DFT results

## substitutional defect Na_In in an unsupported InSe sheet one monolayer thick
dielectric-dependent range-separated hybrid r2SCAN results
remark: the same atoms are lower as another defect; one charge is never the lowest in HSE06 (negative U); such values missed their lab check
transition level ε(2+/+) measured from the VBM: 0.60 eV
transition level ε(2+/+) measured down from the CBM: 2.58 eV
ε(+2/+1) vs. vacuum: -6.35 eV

## bare Cu(100) surface, ordered monolayer of the sulfonic acid C18H38O3S (R-SO3H → RSO3* + ½ H2, R = octadecyl), 3.94 × 10¹⁴ molecules/cm², 1 per cell
optB88-vdW on rev-vdW-DF2 geometries results
remark: this kind of calculation missed its lab check; such changes were mostly too negative; noisy by about 0.05 eV
ΔΦ: 0.21 eV

## fluorinated wurtzite ZnO(10-10), with 11.9 F per nm², ligand transfer F* + Zn(CH3)2 → CH3* + ZnF(CH3), which hands CH3 to a top Zn atom (originally bonded to 4 F and 1 O), 1.34 nm² cell
transition-state theory on rev-vdW-DF2//r2SCAN+rVV10 results
remark: r2SCAN+rVV10 missed its lab check on barriers; other bonds change too; the products lie above the transition state; the surface is metastable, as it has a lower form
log10 of the rate per vacant site in s⁻¹ for barrier crossing from the gas phase, 1 Torr and 150 °C: 1.9
log10 of the rate per vacant site in s⁻¹ for barrier crossing from the gas phase, 1 Torr and 250 °C: 1.8
log10 of the rate per vacant site in s⁻¹ for barrier crossing from the gas phase, 1 Torr and 350 °C: 1.8
log10 of the rate constant (s⁻¹) from an intermediate at 150 °C: 7.0
log10 of the rate constant (s⁻¹) from an intermediate at 250 °C: 8.1
log10 of the rate constant (s⁻¹) from an intermediate at 350 °C: 8.8

## clean (0001) surface of AlN with aluminum adatoms in a 2×2 pattern, neutral In atom on Al's site, periodic cell with a 1.00 nm² cross section
r2SCAN+rVV10 results
Hirshfeld charge of the In atom (in an adatom's place): -0.03 e
Hirshfeld charge of the In atom (in the top atomic layer (a site that bears an adatom)): 0.28 e
Hirshfeld charge of the In atom (in the top atomic layer (a threefold site)): 0.38 e
Hirshfeld charge of the In atom (in the third atomic layer): 0.55 e
Hirshfeld charge of the In atom (in the fifth atomic layer): 0.56 e

## amorphous In-Ga oxide (In:Ga = 1:2), O atom (bonded to 3 In and 1 Ga at 1.82 to 2.49 Å), defect-free, quenched sample 1
r2SCAN with semicore states results
remark: such values missed their lab check; a learned potential made the glass
¹⁷O quadrupolar coupling constant C_Q: -1.52 MHz

## low-density a-InGaZnO4 model with ρ = 5.24 g·cm⁻³, O atom (bonded to 2 Ga and 1 Zn; 3.56 Å from the defect) at an O vacancy (charge +2; the missing O was bonded to 2 In, 1 Ga and 1 Zn; nearest metals Zn at 1.9 Å, Ga at 2.0 Å, In at 2.3 Å, In at 3.1 Å and In at 3.6 Å)
r²SCAN results
remark: such values missed their lab check; a learned potential made the glass; includes a lasting rearrangement of the glass
¹⁷O quadrupolar coupling constant C_Q: 5.16 MHz
η (EFG): 0.17

## fluorosilicate glass (SiOF) with 7% F
r2SCAN+rVV10 results
remark: the glass is a bond-switching model
ρ: 2.20 g/cm3

## β-Si3N4 in P63/m, vacancy of N next to interstitial H, charge -2, Cs symmetry
RPBE at r2SCAN's lattice results
H–Si bond length at the defect: 1.548 Å

## bare RuAl(110), Cl atom (bonded to Si; one of 2 alike) of intact adsorbed SiCl2, coverage 1.00 per nm²
RPBE ΔSCF on r2SCAN+rVV10 geometries results
remark: its lab check passed, but had no case like this; at best metastable, as a reacted form is lower
Cl 2p3/2 binding energy (referenced to the Fermi level, calibrated to one measured line): 198.46 eV

## amorphous In-Ga-Zn-O (In:Ga:Zn = 2:2:1), In atom (with a share of the trapped electrons; neighbours O at 2.11, 2.21, 2.27 and 2.27 Å; nearest metal Ga at 2.58 Å; 4.55 Å from the defect) at interstitial H (charge -1; as a hydroxyl; nearest metals Zn at 2.4 Å, Ga at 2.5 Å, In at 2.5 Å, In at 3.0 Å and Ga at 3.2 Å)
r²SCAN results
remark: not checked against measurements; a learned potential made the glass; it may ionize in a larger cell; metals trap two of the electrons, and in HSE06 such forms are almost never as stable as charge +1; without the cell's charged background, about 0.2 eV higher per unit of positive charge; with the core hole its sign may differ
initial-state chemical shift of the In 1s binding energy from its mean in the defect-free film: 0.01 eV
In 1s binding energy shift in the initial-state approximation, relative to the same atom without the defect: -0.32 eV

## amorphous indium zinc oxide with an atomic In:Zn ratio of 1:2, In atom (bonded to 4 O and 1 H; to 5 O without the defect; 1.93 Å from the defect) at an O vacancy holding one H (charge +1; as H on metal; the missing O was bonded to 4 In; nearest metals In at 1.9 Å, In at 2.2 Å, In at 2.5 Å, Zn at 2.9 Å and In at 2.9 Å)
r²SCAN results
remark: not checked against measurements; a learned potential made the glass; without the cell's charged background, about 0.2 eV higher per unit of positive charge; with the core hole its sign may differ
initial-state chemical shift of the In 1s binding energy from its mean in the defect-free film: 0.85 eV
In 1s binding energy shift in the initial-state approximation, relative to the same atom without the defect: 0.42 eV

## Si(001)-2×1 with adsorbed H on all spectator sites, band of the Ge-H stretch of GeH bonded to Ge and two Si (one mode per cell) at the reacting site after the step NH3(g) → NH2* + H* (at the two atoms of one dimer (bare Ge and bare Ge)), lateral cell size 2.4 nm²
GGA-PBEsol results
remark: not checked against measurements; the product may have lower forms; rough, from few k-points
in-plane infrared intensity Ix + Iy per cell: 48 km/mol

## gas-phase abstraction pathway from Zn(C2H5)2 + CH3 to Zn(CH3CH)(C2H5) + CH4
CCSD(T)//ωB97X-D3(BJ) results
remark: the same calculation in ωB97M-V missed its lab check on activation energies; its basis overbinds saddles with such heavy atoms, so the barrier is probably too low
enthalpy of the doublet transition state relative to the separated reactants at 298 K: 42.1 kJ/mol

## α-quartz SiO2(0001) with a geminal silanol density of 9.7 nm⁻², Hf atom (in C12H33HfN4; bonded to 4 N, and to O of the surface) of reacted Hf(NEtMe)4 (turned into C12H33HfN4 (with H from the slab, on O)), coverage 0.70 × 10¹⁴ cm⁻²
r2SCAN ΔSCF on r2SCAN+rVV10 geometries results
remark: not checked against measurements; other products may be lower; less sure for a transition metal in a compound
ΔBE(Hf 4f7/2) vs. Hf bonded to 4 N in Hf(NEtMe)4(g): 0.49 eV
initial-state part of the Hf 4f7/2 shift (relative to Hf bonded to 4 N in gaseous Hf(NEtMe)4): 1.09 eV
final-state (screening) part of the Hf 4f7/2 shift (relative to Hf bonded to 4 N in gaseous Hf(NEtMe)4): -0.60 eV

## Kr–Pb pair (neutral atoms, isolated), for the lowest-energy unrestricted determinant found
scalar-relativistic r2SCAN results
⟨S²⟩ value at R = 2.4 Å: 2.01
⟨S²⟩ value at R = 2.6 Å: 2.01
⟨S²⟩ value at R = 2.8 Å: 2.01
⟨S²⟩ value at R = 3 Å: 2.01
⟨S²⟩ value at R = 3.25 Å: 2.01

## the asymmetric 27.8° grain boundary (2 -8 7)/(-10 4 1) (Σ13) in L12 Al3Sc
r²SCAN results
interfacial excess volume per unit area: 0.38 Å
d_min(Al-Al): 2.57 Å
nearest-neighbor Al-Sc distance (shortest): 2.72 Å
d_min(Sc-Sc): 2.93 Å

## clean (100) surface of TiN, (2,4-dimethylpentadienyl)(ethylcyclopentadienyl)ruthenium adsorbed on a full inhibitor layer of aniline (bound by aniline → C6H6N* + ½ H2; 4.5 per nm²), less one molecule per cell,, lateral cell area: 1.78 nm²
transition-state theory on rev-vdW-DF2//r2SCAN+rVV10 results
remark: not checked against measurements; its electronic state is in doubt; with estimated vibrations
log10 of the molecular desorption rate constant in s⁻¹ at 150 °C: 12.3

## polar orthorhombic (Pca21) HfO2 with Al on 6.25% of the cation sites and Ta on 6.25% of the cation sites, σ = 0, Hf28Al2Ta2O64 SQS (one configuration), homogeneous P reversal through Pbcm, O anions traversing the metal planes
LDA results
remark: the same calculation in r2SCAN+rVV10 missed its lab check; real films switch at far lower fields
homogeneous-switching coercive field from the path's steepest slope, forward: 17.0 MV/cm
ideal coercive field from the steepest point of the switching energy profile, backward: 16.4 MV/cm

## YMgIn in P-62m, r2SCAN structure
LAK + Boltzmann transport with a constant mean free path results
remark: the same calculation in r2SCAN missed its lab check; the mean Hall coefficient's sign depends on the scattering that is assumed; so anisotropic that a polycrystal's value can lie far from the mean
295 K ordinary Hall coeff. (low field, B along a, − for electrons, + for holes): -36.7 ×10⁻¹⁰ m³/C
low-field ordinary Hall coeff. (295 K, B ∥ c, n-type negative): 34.5 ×10⁻¹⁰ m³/C
low-field ordinary Hall constant at 295 K, averaged over field directions (positive if hole-like): -12.9 ×10⁻¹⁰ m³/C

## 3C-SiC (F-43m) with Sb on 6.25% of the Si sites (3.0×10²¹ cm⁻³), periodic array of neutral dopants, at the undoped r2SCAN lattice, no spin-orbit coupling
r²SCAN results
remark: not checked against measurements
mean energy of the Sb s level in the conduction band (above the valence band edge): 4.79 eV
bottom of the Sb s level in the conduction band (above the valence band edge): 4.22 eV
top of the Sb s level in the conduction band (above the valence band edge): 5.18 eV
filling of the Sb s level in the conduction band: 0.0 %
share on Sb of the Sb s level in the conduction band: 34 %

## amorphous Ta3N5, reaction Ta-N + HF → Ta-F + H-N of one molecule with one Ta-N bond, lowest found in a search over such bonds
r2SCAN on r2SCAN+rVV10 geometries results
remark: the same calculation in r2SCAN+rVV10 missed its lab check on reaction energies; a learned potential made the glass; the search is unsure in glasses with a metal; the attacked bond doesn't fully break
ΔrE relative to the infinitely separated molecule and glass, negative if exoergic: -1.75 eV

## 2H-WS2 in P63/mmc, Al on W's site
HSE06 results
remark: not checked against measurements
lowest stable charge state q: -2 e

## H2O2 on Si0.5Ge0.5(100) with mixed Si–Ge dimers, OH on the Si end and H on the Ge end, on alternate sides of the row, coverage 0.82 per nm², reacted: split into O (on Si), OH (on Si) and OH2 (with OH from the surface, unbound), 1 O-O and 1 O-H bonds opened
r2SCAN+rVV10 results
remark: not checked against measurements; one random arrangement of the alloy; other products may be lower
energy change on reactive adsorption of the gas-phase molecule (negative if exothermic): -5.76 eV

## O2 on the unhydroxylated, clean rutile SnO2(110) slab, non-dissociative adsorption, θ = 0.78 nm⁻²
HSE06-D3//r2SCAN+rVV10 results
remark: not checked against measurements; depends on the slab's thickness
energy of adsorption, negative when adsorption is favorable: -0.23 eV

## gas-phase reaction Ir(CH2CHCH2)(CO)3 → Ir(CH2CHCH2)(CO)2 + CO
r2SCAN+rVV10//PBE0-D3(BJ) results
remark: not checked against measurements
molar enthalpy of reaction at 298 K: 92.0 kJ/mol

## an isolated pair of neutral Ge and Ru atoms, lowest electronic state found
scalar-relativistic r2SCAN results
highest occupied molecular orbital (HOMO) energy at r = 1.3 Å: -3.80 eV
highest occupied molecular orbital (HOMO) energy at r = 1.4 Å: -3.58 eV
highest occupied molecular orbital (HOMO) energy at r = 1.5 Å: -4.17 eV
highest occupied molecular orbital (HOMO) energy at r = 1.6 Å: -4.31 eV
highest occupied molecular orbital (HOMO) energy at r = 1.8 Å: -4.54 eV
highest occupied molecular orbital (HOMO) energy at r = 2 Å: -4.44 eV

## amorphous In-Ga-Zn-O (In:Ga:Zn = 4:1:1), O atom (bonded to 3 In and 1 Zn at 2.03 to 2.31 Å), sample 2, generated by quenching, no defect introduced
LAK on r2SCAN geometries results
remark: such values missed their lab check; a learned potential made the glass
¹⁷O quadrupolar coupling constant C_Q: 2.64 MHz

## polar orthorhombic (Pca21) HfO2 with Gd on 12.5% of the cation sites and Nb on 12.5% of the cation sites, σ = 0, one Hf24Gd4Nb4O64 SQS supercell, coherent polarization reversal with polar/spacer layer exchange
r2SCAN+rVV10 results
mean displacement of the anion sublattice relative to the cation sublattice: 0.566 Å
Z* of an anion averaged over its travel: -1.96 e

## bare Cu2O(111), ordered monolayer of the phosphonic acid C12H24F3O3P (R-PO(OH)2 → RPO3H* + H*, R = 12,12,12-trifluorododecyl, H* on a surface anion)
rev-vdW-DF2 results
remark: not checked against measurements; a non-stoichiometric surface may be more stable; a small difference, which magnifies errors; at one density or more, includes a rearrangement of the surface; at one density or more, a proton has passed between the heads, so the equation gives their average form
reaction energy per additional molecule as coverage goes from 2.15 to 3.23 nm⁻² (negative if favourable): -3.1 eV

## SiCl2(CH3)2 adsorbed on Ru(0001)
detailed balance with unit sticking on rev-vdW-DF2 results
remark: this method missed its lab check on binding energies
log10 of the rate constant for desorption in s⁻¹ at 200 °C: 9.4
log10 of the rate constant for desorption in s⁻¹ at 300 °C: 10.6
log10 of the rate constant for desorption in s⁻¹ at 400 °C: 11.3

## a Si dangling bond (backed by three Si) with N in place of the Si near the interface of Al2O3 on Si(001), 0.6 Å into the Si from interface 2, the lower (001) face of Si against Al2O3
HISS results
remark: one site in one model; not checked against measurements
passivation reaction energy (negative if exothermic) exchanging atoms with N2 molecules and Si (Fermi level at mid-gap of Si): -0.87 eV

## amorphous In-Ga-Zn-O (In:Ga:Zn = 10:1:1), O atom (bonded to 3 In and 1 Zn at 2.04 to 2.24 Å), sample 4, generated by quenching, no defect introduced
r²SCAN results
remark: such values missed their lab check; a learned potential made the glass; the sign means little, as η is near 1
¹⁷O quadrupolar coupling constant C_Q: -1.87 MHz
η (EFG): 0.93